We ran r2SCAN+U+rVV10 on Mo3SeCl7 (P3m1) and found that its average Mo Bader charge is 1.61 e, its average Se Bader charge is -0.63 e and its average Cl Bader charge is -0.60 e.
When Co2Ni5Cu2 (C2/m) is calculated with r2SCAN, the average Co Bader charge is 0.18 e, the average Ni Bader charge is -0.07 e and the average Cu Bader charge is 0.00 e.
We ran r2SCAN+rVV10 on C12H12CuN4O4 (C2/c) and found that its average Cu Bader charge is 1.19 e, its average C Bader charge is 0.54 e, its average O Bader charge is -1.24 e, its average N Bader charge is -1.32 e and its average H Bader charge is 0.21 e.
When Sc7Zr3 (C2/m) is calculated with r2SCAN, the average Sc Bader charge is 0.85 e and the average Zr Bader charge is -1.99 e.
We ran r2SCAN on BaTeO3 (Pnma) and found that its average Ba Bader charge is 1.65 e, its average Te Bader charge is 2.21 e and its average O Bader charge is -1.29 e.
We ran r2SCAN+rVV10 on C6H10ClN3 (C2/c) and found that its average C Bader charge is 0.45 e, its average H Bader charge is 0.20 e, its average N Bader charge is -1.32 e and its average Cl Bader charge is -0.77 e.
When RbNb2PS10 (Pc) is calculated with r2SCAN, the average Rb Bader charge is 0.88 e, the average Nb Bader charge is 1.72 e, the average P Bader charge is 1.71 e and the average S Bader charge is -0.60 e.
When Na2SbAsTe4 (P2/m) is calculated with r2SCAN+rVV10, the average Na Bader charge is 0.84 e, the average Sb Bader charge is 0.72 e, the average As Bader charge is 0.35 e and the average Te Bader charge is -0.69 e.
When Mg14MnCu (P-6m2) is calculated with r2SCAN, the average Mg Bader charge is 0.60 e, the average Mn Bader charge is -4.21 e and the average Cu Bader charge is -2.62 e.
We ran r2SCAN on MnPd5Al2 (I4/mmm) and found that its average Mn Bader charge is 0.94 e, its average Pd Bader charge is -0.98 e and its average Al Bader charge is 1.99 e.
We ran r2SCAN+rVV10 on Tl7Sb2 (Im-3m) and found that its average Tl Bader charge is 0.14 e and its average Sb Bader charge is -0.49 e.
When ZrAu6Zn (C2/m) is calculated with r2SCAN, the average Zr Bader charge is 1.88 e, the average Au Bader charge is -0.42 e and the average Zn Bader charge is 0.66 e.